Calculated properties

Ia-3 Dy2O3(110) on F-43m BN(110); r²SCAN+rVV10 with HSE06 band edges (remark: 4f levels left out); VBM of Dy₂O₃ relative to BN: -1.11 eV; CBM of Dy₂O₃ relative to BN: -1.41 eV
P4/nmm InBi(001) on Pm-3m LaMg(100); r²SCAN+rVV10; work of separation per unit area: 1.95 J/m²; minimum interfacial distance: 3.08 Å; V_CPD: 2.11 eV
Ru dissolved in Pt at 650 K; r2SCAN; ΔG_seg at grain boundaries: 0.074 eV; ΔE_seg (deepest site): -0.165 eV; misfit volume ΔV: -1.81 Å³
Fd-3m ZnFe2O4(110) on Pnma LaScO3(001); r²SCAN+rVV10 with HSE06 band edges; VBM of ZnFe₂O₄ relative to LaScO₃: 0.894 eV; CBM of ZnFe₂O₄ relative to LaScO₃: -2.06 eV
Na₃As(0001)/WSe₂(0001) heterointerface; r²SCAN+rVV10 with HSE06 band edges; VBM of Na₃As relative to WSe₂: 0.923 eV; CBM of Na₃As relative to WSe₂: 0.224 eV
R-3m Pt2Te3(0001) on Im-3m Ra(110); r²SCAN+rVV10; work of separation per unit area: 1.10 J/m²; minimum interfacial distance: 3.35 Å; V_CPD: 2.32 eV
AlAs₀.₈₇₅Sb₀.₁₂₅–ZnSe heterointerface (substrate: GaAs(110)); HSE06+SOC (remark: this method failed a lab check: barrier for electrons); CBM of ZnSe relative to AlAs₀.₈₇₅Sb₀.₁₂₅: -0.124 eV
MoSi2 on InAlP2(001); r2SCAN; interfacial energy per unit area (γ_int): 1.76 J/m²